Crystal; Symmetry; Case; Method; Result
Cd₄SeTe₃; P-43m, no. 215; +1.6% (001) biaxial strain; PET-MAD-S 1.6 (machine-learned potential); "elastic strain energy 1.880 meV atom⁻¹; average in-plane stress (σxx + σyy)/2 (tensile > 0) 0.564 GPa"
SrTlO6I; P312; -2% uniaxial strain along [1-100]; r2SCAN meta-GGA; "elastic strain energy 1.995 meV atom⁻¹; uniaxial stress (tension positive) -2.040 GPa"
RuSiTi; Pnma, no. 62; +2% strain applied along the [010] axis; r2SCAN meta-GGA; "elastic strain energy 2.921 meV atom⁻¹; uniaxial stress (tension positive) 3.325 GPa"
Ag₄Au₃; Immm, no. 71; +1.5% strain applied along the [100] axis; EAM (force field); "elastic strain energy 1.189 meV atom⁻¹; uniaxial stress (tension positive) 1.450 GPa"
AsGeSe; Pnna, no. 52; (001)-plane biaxial strain: +2.25%, cell clamped out of plane; r2SCAN+D3(BJ); "elastic strain energy 8.047 meV atom⁻¹; average in-plane stress (σxx + σyy)/2 (tensile > 0) 2.242 GPa"
AlLa₂LuO₆; Pm, no. 6; -1% strain applied along the [001] axis; GGA-PBEsol; "elastic strain energy 0.033 meV atom⁻¹; uniaxial stress (tension positive) 0.043 GPa"
CrAu5; Cmmm; -3.6% uniaxial strain along [010]; PET-OMat-S (machine-learned potential); "elastic strain energy 2.979 meV atom⁻¹; uniaxial stress (tension positive) -1.362 GPa"
LiNbO3-type zinc metastannate; -; -0.75% (11-20) biaxial strain; PET-OMat-S (machine-learned potential); "elastic strain energy 1.076 meV atom⁻¹; average in-plane stress (σxx + σyy)/2 (tensile > 0) -2.004 GPa"
Co₂CuSn₂; Pmma, no. 51; +1.6% (100) biaxial strain; PET-OMat-S (machine-learned potential); "elastic strain energy 5.895 meV atom⁻¹; average in-plane stress (σxx + σyy)/2 (tensile > 0) 3.693 GPa"
Al₃Ga₃N₂P₄; P3m1, no. 156; (11-20)-plane biaxial strain: -3.6%, cell clamped out of plane; r2SCAN+D4; "elastic strain energy 41.10 meV atom⁻¹; average in-plane stress (σxx + σyy)/2 (tensile > 0) -11.78 GPa"
B19 IrW; Pmma, no. 51; -1.2% strain applied along the [001] axis; PET-OMAD-S (machine-learned potential); "elastic strain energy 3.292 meV atom⁻¹; uniaxial stress (tension positive) -6.088 GPa"
beryllium telluride (BeTe); F-43m, no. 216; (111)-plane biaxial strain: +1.6%, cell clamped out of plane; CHGNet 0.3.0+D3(BJ) (machine-learned potential); "elastic strain energy 7.469 meV atom⁻¹; average in-plane stress (σxx + σyy)/2 (tensile > 0) 2.765 GPa"
Au; Fm-3m; -0.75% biaxial strain in the (111) plane; EAM (force field); "elastic strain energy 1.220 meV atom⁻¹; average in-plane stress (σxx + σyy)/2 (tensile > 0) -1.559 GPa"
HfSiO4; Cmmm; +2.4% biaxial strain in the (010) plane; MACE-MPA-0 (machine-learned potential); "elastic strain energy 23.83 meV atom⁻¹; average in-plane stress (σxx + σyy)/2 (tensile > 0) 14.80 GPa"
Ga3Al2P4Sb; Imm2; +4.5% biaxial strain in the (001) plane, other dimensions held; PET-OMAD-S (machine-learned potential); "elastic strain energy 40.36 meV atom⁻¹; average in-plane stress (σxx + σyy)/2 (tensile > 0) 5.997 GPa"
gallium vanadate (GaVO₄); Cmcm, no. 63; -0.75% strain applied along the [100] axis; r2SCAN meta-GGA; "elastic strain energy 0.459 meV atom⁻¹; uniaxial stress (tension positive) -1.602 GPa"